DFT results

compound	theory	remark	hop-over (roll-over) step-descent rate per path at 25 °C [s⁻¹]	hop-over (roll-over) step-descent rate per path at 100 °C [s⁻¹]	hop-over (roll-over) step-descent rate per path at 250 °C [s⁻¹]	hop-over (roll-over) step-descent rate per path at 400 °C [s⁻¹]
single Ru adatom at a close-packed step of Pt(100)	transition-state theory on r2SCAN+rVV10	this method missed its lab check on barriers	1.4e-10	4.2e-06	0.55	380